First-principles data

* non-crystalline HfO2 with 6.7 surface OH groups per square nanometer, reaction O-H* + HfCp(NMe2)3 → O-Hf(C5H5)(NMe2)2* + HNMe2 (HfCp(NMe2)3 = (cyclopentadienyl)tris(dimethylamido)hafnium) at a full inhibitor layer of 1,2,4-triazole (bound by triazole + OH* → C2H2N3* + H2O; 4.2 per nm²), less one molecule per cell,, in-plane cell area 1.19 nm², pressure of the gas 10 Pa: transition-state theory on ωB97M-V//r2SCAN+rVV10 (remark: not checked against measurements; a surface atom is drawn up, over an unknown barrier; from a constrained structure, not a true saddle; one patch of a glass that a learned potential made; the top may be a constrained point on the way into the layer; with estimated vibrations) Arrhenius activation energy referenced to the adsorbed state at 250 °C 1.28 eV, log10 of the first-order rate constant for reaction of the adsorbed species, in s⁻¹, at 250 °C -3.2, base-10 logarithm of the reverse rate coefficient in s⁻¹ at 250 °C 1.9, base-10 logarithm of the reactive sticking coefficient, 250 °C -12.8
* bare TiN(100), Mo(CO)6 adsorbed on a full inhibitor layer of 2,2,6,6-tetramethyl-3,5-heptanedione (enol) (bound by Hthd → C11H19O2* + ½ H2; 1.7 per nm²), less one molecule per cell,, 1.78 nm² cell: transition-state theory on optB88-vdW//r2SCAN+rVV10 (remark: not checked against measurements; its electronic state is in doubt; with estimated vibrations) Ea(molecular desorption, 250 °C) in the Arrhenius rate law 1.45 eV, log10(k_des/s⁻¹) for molecular desorption at 150 °C 1.6, log10(k_des/s⁻¹) for molecular desorption at 250 °C 4.9, log10(k_des/s⁻¹) for molecular desorption at 350 °C 7.1